rSCAN gives the (110) face of rock-salt lithium hydride (4.2 Å slab) an ionization potential of 4.22 eV.
DFT (PBE) gives the (11-20) surface of Pb5S4Te in R-3m (8.6 Å film) a mean distance to the nearest neighbour of 2.790 Å, a distance between the film's outermost nuclei of 7.293 Å and a shortest distance between two atoms of 2.750 Å.
PBE+D3(BJ) predicts that ordered SnS$_{1.25}$Se$_{0.75}$ in No. 8 (remark: doubtful) has a mean electron mass of 0.33 electron masses.
DFT (PBEsol) gives CuAuSb in No. 25 a density of states within about 0.2 eV of the Fermi level of 0.366 states/eV per atom.